First-principles data

We ran r2SCAN+rVV10//rev-vdW-DF2 on MoO2I adsorbed on Mo/Si-terminated tetragonal MoSi2(110) (remark: the same calculation in rev-vdW-DF2 missed its lab check on binding energies) and found that its harmonic Gibbs free energy of adsorption at 10 Pa and 200 °C is -3.51 eV, its harmonic Gibbs free energy of adsorption at 10 Pa and 300 °C is -3.21 eV and its harmonic Gibbs free energy of adsorption at 10 Pa and 400 °C is -2.91 eV. We ran r²SCAN on a Ga atom (bonded to 5 O; 3.91 Å from the defect) at an O vacancy holding two H (charge +2; as one H on metal and a hydroxyl; the missing O was bonded to 2 In and 2 Ga; nearest metals Ga at 1.7 Å, In at 2.3 Å, In at 2.4 Å, Ga at 2.6 Å and In at 3.5 Å) in amorphous multicomponent oxide with In, Ga and Zn cations in a mole ratio of 3:2:1 (remark: such values missed their lab check; a learned potential made the glass) and found that its ⁷¹Ga NMR quadrupolar coupling parameter C_Q is -10.8 MHz and its asymmetry parameter of the nuclear quadrupole interaction is 0.32. We ran HSE on Al on Sr's site in Aurivillius-phase SrBi2Ta2O9 [Cmc21] and found that its r_min(Al–O), charge state q = +1 is 1.85 Å and its off-centre displacement of the Al atom at charge +1 is 1.21 Å. When an O atom (bonded to 4 In; 3.71 Å from the defect) at an O vacancy holding two H (charge +2; as one H on metal and a hydroxyl; the missing O was bonded to 2 In and 1 Zn; nearest metals Zn at 1.8 Å, In at 2.2 Å, In at 2.5 Å, In at 3.4 Å and In at 3.4 Å) in amorphous indium zinc oxide with an atomic In:Zn ratio of 5:1 is calculated with LAK on r2SCAN geometries (remark: such values missed their lab check; a learned potential made the glass), the oxygen-17 quadrupolar coupling C_Q is 2.45 MHz. When an ordered monolayer of the thiol C6HF5S (R-SH → RS* + ½ H2, R = pentafluorophenyl) on Ru(0001) (clean surface) (Γ = 3.17 molecules nm⁻², 2/cell) is calculated with rev-vdW-DF2 (remark: a ring has leant over, and binds through its carbons), the number of adsorbate–surface bonds averaged over the molecules is 5 per molecule, the mean C_ads–Ru_surf bond length is 2.17 Å, the mean S_ads–Ru_surf bond length is 2.44 Å and the bond distance between the adsorbate F and the surface Ru is 2.38 Å. When a free-standing (-111) film of 6 cation layers cut from monoclinic (P21/c) Hf0.5Zr0.5O2 (Hf and Zr in alternate planes, bare, doped with 1 La for Hf and 1 F for O per 44 Å² cell, dopants in the middle layers) is calculated with r2SCAN+rVV10 (remark: not checked against measurements), the lanthanum dissolution energy (hexagonal La₂O₃ + HF in, monoclinic HfO₂ + H₂O out) is 0.093 eV per La and the absolute change in vacuum-level offset upon doping is 0.37 eV. When C_O–Sn_Hf in monoclinic HfO₂ (charge -1, spin 1/2, on the O site with 4 Hf at a mean 2.20 Å, about C1 symmetry, nucleus: O with 4 Hf at 2.14 to 2.23 Å, 2.73 Å from the atom with the most spin) is calculated with PBEsol on HSE06 geometries (remark: this charge is never the stable one), the ¹⁷O hyperfine coupling (Axx + Ayy + Azz)/3 is -5.51 MHz, the axial component of the ¹⁷O hyperfine tensor, (A∥ − A_iso)/2 is -4.49 MHz, the ¹⁷O NQCC is -0.72 MHz and the atomic spin population (Voronoi partitioning) is 0.029 electrons. When a Zn atom (bonded to 4 O; 3.46 Å from the defect) at an O vacancy holding two H (charge 0; as two H on metals; the missing O was bonded to 1 In and 3 Zn; nearest metals In at 2.0 Å, Zn at 2.1 Å, Zn at 2.1 Å, Zn at 2.3 Å and In at 3.3 Å) in amorphous indium zinc oxide with an atomic In:Zn ratio of 1:3 is calculated with r²SCAN (remark: such values missed their lab check; a learned potential made the glass), the zinc-67 quadrupolar coupling C_Q is 14.1 MHz and the asymmetry parameter of the nuclear quadrupole interaction is 0.63. We ran harmonic transition-state theory on RPBE//rev-vdW-DF2 on the ALD surface step Ti(CH₃)* + H* → Ti* + CH₄* on the Si/Ti-terminated Ti₅Si₃(0001) slab (remark: the program warned about an electronic state; the saddle is only one stage's, and another may be higher; DFT didn't follow the whole path) and found that its log10(kf/s⁻¹) at 200 °C, per site at unit coverages is -2.4, its log10(kf/s⁻¹) at 300 °C, per site at unit coverages is 0.4, its log10(kf/s⁻¹) at 400 °C, per site at unit coverages is 2.3 and its lg(k_rev/s⁻¹) at 300 °C, site-normalised, unit coverages is 9.4. When (001)-oriented polar orthorhombic HfO₂ (space group Pca2_1) between short-circuited titanium-terminated TiC(111) electrodes (d = 8 cation planes, B1-phase TiC strained to be commensurate with the film, one domain, abrupt junctions, P referred to the cubic fluorite parent phase) is calculated with TASK on r2SCAN+rVV10 geometries (remark: the same calculation in HSE06 missed its lab check; the film became distorted at an interface), the Φn (P pointing away from the interface) is 1.41 eV, the electron Schottky barrier height with polarization pointing toward the interface is 0.75 eV, the hole SBH at the interface on the tail side of the polarization vector is 4.39 eV and the hole barrier height for polarization directed toward the interface is 5.05 eV. We ran r2SCAN+rVV10 on pyridine adsorbed on bare amorphous Al2O3 (non-dissociative adsorption, θ = 0.90 nm⁻²) (remark: one small patch, and a learned potential made the glass; a bond of the surface opens) and found that its surface deformation energy is 0.88 eV, its E_def(adsorbate) is 0.03 eV, its interaction energy of the deformed adsorbate and surface is -2.73 eV and its nonlocal vdW term of the adsorption energy is -0.33 eV. We ran harmonic transition-state theory on r2SCAN+rVV10//rev-vdW-DF2 on the surface reaction Zn(C₂H₅)F_ads → ZnF_ads + C₂H₅_ads over Pt(111) (remark: the same calculation in rev-vdW-DF2 missed its lab check on barriers; the saddle is mainly another motion than the bond's breaking) and found that its base-10 logarithm of the forward reaction rate constant in s⁻¹ at 200 °C is 10.6, its base-10 logarithm of the forward reaction rate constant in s⁻¹ at 300 °C is 11.0, its base-10 logarithm of the forward reaction rate constant in s⁻¹ at 400 °C is 11.3, its lg(k_rev/s⁻¹) at 300 °C, site-normalised, unit coverages is 0.2 and its log10 γ at 300 °C, γ = reaction probability per gas-surface collision is 0.0. When the gas-phase oxidative addition IrCp(CO) + Cl2 → IrCpCl2(CO) is calculated with collision theory for hard spheres 5 Å across (remark: not checked against measurements; no saddle was found, and the real rate may be far lower; needs a change of spin, so may be far slower; may be far slower at low pressure), the decadic logarithm of an upper limit on the high-pressure rate constant k∞ (cm³ molecule⁻¹ s⁻¹) on the singlet potential energy surface at 100 °C is -9.5, the decadic logarithm of an upper limit on the high-pressure rate constant k∞ (cm³ molecule⁻¹ s⁻¹) on the singlet potential energy surface at 200 °C is -9.5, the decadic logarithm of an upper limit on the high-pressure rate constant k∞ (cm³ molecule⁻¹ s⁻¹) on the singlet potential energy surface at 300 °C is -9.4 and the decadic logarithm of an upper limit on the high-pressure rate constant k∞ (cm³ molecule⁻¹ s⁻¹) on the singlet potential energy surface at 400 °C is -9.4. We ran DD-PBE0 on r2SCAN geometries on interstitial Mo in amorphous Zr₂Al₂O₇ (ground-state site in each structural model, averaged over models) (remark: not checked against measurements; a learned potential made the glass) and found that its transition level (4+/5+) above Ev is 2.30 eV. We ran RPBE ΔSCF on r2SCAN+rVV10 geometries on an N atom (bonded to 2 H and C, and to Mo of the surface; donating an H bond to O) of intact adsorbed (3-aminopropyl)triethoxysilane on adsorbate-free Mo (110) facet (at a coverage of 0.65/nm²) (remark: its lab check passed, but had no case like this) and found that its N 1s binding energy (referenced to the Fermi level, calibrated to one measured line) is 400.12 eV. We ran RPBE-D3//r2SCAN+rVV10 on W(CO)₆/hydroxylated bixbyite In₂O₃(111), bridging OH density 3.4 nm⁻² (non-dissociative adsorption, θ = 0.56 nm⁻²) (remark: not checked against measurements; a bond of the surface opens) and found that its ΔE_ads (negative means binding) is -0.35 eV.